DFT results

Mg6AgSn5 (space group Cmmm) was studied in r²SCAN, where its product of resistivity and electron mean free path along the least favourable axis equals 16.2 ×10⁻¹⁶ Ω m².
Within r²SCAN, La₃Ni₂Ge₇ (space group Cmmm) is found to have a product of resistivity and electron mean free path along the least favourable axis of 47.2 ×10⁻¹⁶ Ω m².